Simulation summary

MgGaAlO4 in P4122; DFT-r2SCAN (remark: signs depend on the cell's orientation); piezoelectric strain constant d14 -0.1 pC/N
Ag2CdO4 in No. 88; DFT-r2SCAN; high-frequency dielectric constant 8.78; vibrational part of the static dielectric constant 4.75; index of refraction 2.96; refractive index anisotropy (Δn) 0.509; below-bandgap Fresnel reflectance 0.245; electronic polarisability 14.9 Å³ per formula unit
Sc2Mo3Si4 in No. 62, electron transport; r2SCAN with spin–orbit coupling (remark: The undoped crystal's own electrons and holes change the coefficient by 10 μV/K or more up to 10²¹ per cm³ at 300 K, up to 10²¹ at 600 K and up to 10²¹ at 900 K, and the second set's often at heavier doping and lower temperature too. Those values, of which some even have their sign reversed, hang on the overlap, and on giving electrons and holes the same relaxation time. HSE06 gives these bands no gap); peak τ-scaled power factor σS²/τ at 300 K 7.0 ×10¹⁰ W/(m K² s); peak τ-scaled power factor σS²/τ at 600 K 7.1 ×10¹⁰ W/(m K² s); peak τ-scaled power factor σS²/τ at 900 K 5.5 ×10¹⁰ W/(m K² s)
SrFeF5 in No. 14; r2SCAN+U and HSE06; static dielectric constant ε0 10.2
Ca2PI in R-3m; r2SCAN+rVV10 and r2SCAN; mean LO phonon frequency ωLO 31 meV
Sr2Zn2O2TeSe in No. 156; DFT-r2SCAN; wavenumber ν̃ of the most intense IR line 309 1/cm; infrared intensity IIR of the strongest IR-active phonon 1348 km/mol; total integrated IR intensity 3255 km/mol; max. polar LO freq. 594 1/cm
AgAuCr2Se4 in P-6m2; DFT-r2SCAN (remark: without LO-TO splitting); maximum zone-center phonon frequency (no LO-TO splitting) 307 1/cm
Ba2SnSb2 in No. 36; r2SCAN+rVV10; rms atomic displacement of barium per Cartesian direction at 0 K 0.043 Å; rms atomic displacement of tin per Cartesian direction at 0 K 0.043 Å; rms atomic displacement of antimony per Cartesian direction at 0 K 0.043 Å
Y2Mo4O15 in No. 14, valence-band holes; r2SCAN with spin–orbit coupling (remark: The holes are so heavy that they may hop rather than move in bands, which the calculation assumes); thermopower S with 1e+18 carriers/cm³ at 300 K 742 μV/K; thermopower S with 1e+19 carriers/cm³ at 300 K 544 μV/K; thermopower S with 1e+20 carriers/cm³ at 300 K 346 μV/K; thermopower S with 1e+21 carriers/cm³ at 300 K 148 μV/K
Tl2HgSnTe4 in No. 121, valence-band holes; HSE06 with spin–orbit coupling; peak τ-scaled power factor σS²/τ at 300 K 3.2 ×10¹⁰ W/(m K² s); peak τ-scaled power factor σS²/τ at 600 K 8.5 ×10¹⁰ W/(m K² s); peak τ-scaled power factor σS²/τ at 900 K 16 ×10¹⁰ W/(m K² s)
SrCaMgBi2 in No. 36, T = 600 K; r2SCAN+rVV10; frequency ω at which the normalized cumulative κL reaches 50% 30 1/cm; frequency ω at which the normalized cumulative κL reaches 90% 85 1/cm
BaMnP2O7 in No. 2; DFT-HSE06; high-frequency dielectric constant 2.79; index of refraction 1.67; refractive index anisotropy (Δn) 0.025; below-bandgap Fresnel reflectance 0.063; electronic polarisability 13.1 Å³ per formula unit